Computed values

Calculations on a free-standing (011) slab of monoclinic (P21/c) HfO<sub>2</sub> with 4 cation layers (bare surfaces) with one-shot HSE06 on r2SCAN+rVV10 orbitals and geometries (remark: not checked against measurements; the k-mesh can miss a band edge) yield an average ionization potential of the two surfaces of 7.22 eV, a depth of the conduction band minimum below the vacuum level, averaged over both faces of 1.64 eV and a calculated band-gap energy (counting any surface states) of 5.58 eV.

Calculations on a free-standing (-101) slab of monoclinic (P21/c) Hf<sub>0.5</sub>Zr<sub>0.5</sub>O<sub>2</sub> with 8 cation layers (hafnium and zirconium occupying alternate planes, 3 HF added to each face of the 35 Å² cell) with one-shot HSE06 on r2SCAN+rVV10 orbitals and geometries (remark: this method missed its lab check; sensitive to the arrangement of H; the k-mesh can miss a band edge) yield an ionization energy from the bulk VBM averaged over both surfaces of 8.79 eV.

With one-shot HSE06 on r2SCAN+rVV10 orbitals and geometries, we obtain for a vacuum-separated ZrO<sub>2</sub> (100) slab containing 6 cation planes and constructed from the antipolar orthorhombic structure (space group Pbca) (Miller indices referred to a 10.1 × 5.3 × 5.1 Å cell, NH substituted for O, 2 per 27 Å² surface cell on each side) (remark: this method missed its lab check; sensitive to the arrangement of H; the k-mesh can miss a band edge) an ionization energy from the bulk VBM averaged over both surfaces of 7.05 eV.